DFT results

| Formula | System | Functional | Remark | Result |
|---|---|---|---|---|
| bare W(110) | H2O adsorbed on a full inhibitor layer of aniline (bound by aniline → C6H6N* + ½ H2; 2.0 per nm²), 1.48 nm² cell | r2SCAN+rVV10 | includes a rearrangement of the surface | change in the cell's dipole moment on adsorption (positive if its positive end points outward) -0.05 e Å; work function change upon adsorption 0.07 eV; zero-point energy (ZPE) contribution to the adsorption energy 0.08 eV; harmonic entropy change of adsorption, ΔS$_{ads}$(250 °C, 1 bar) -142 J/(mol K) |
| OH-covered m-HfO$_{2}$($\bar{1}$11) (terminal hydroxyls: 2.3 nm⁻², bridging hydroxyls: 2.3 nm⁻²) | HfCl4 adsorbed, 1.31 nm² cell | r2SCAN+rVV10 | - | change in the cell's dipole moment on adsorption (positive if its positive end points outward) -0.54 e Å; zero-point energy (ZPE) contribution to the adsorption energy 0.03 eV; harmonic entropy change of adsorption, ΔS$_{ads}$(250 °C, 1 bar) -188 J/(mol K) |
| bare Ru(0001) | triisobutylaluminium adsorbed, 1.57 nm² cell | r2SCAN+rVV10 | - | change in the cell's dipole moment on adsorption (positive if its positive end points outward) 0.87 e Å; work function change upon adsorption -1.01 eV; zero-point energy (ZPE) contribution to the adsorption energy -0.14 eV; harmonic entropy change of adsorption, ΔS$_{ads}$(250 °C, 1 bar) -234 J/(mol K) |
| bare Si(100) in the p(2×2) buckled-dimer reconstruction | AsH3 adsorbed, 1.18 nm² cell | r2SCAN+rVV10 | - | change in the cell's dipole moment on adsorption (positive if its positive end points outward) 0.49 e Å; zero-point energy (ZPE) contribution to the adsorption energy 0.07 eV; harmonic entropy change of adsorption, ΔS$_{ads}$(250 °C, 1 bar) -140 J/(mol K) |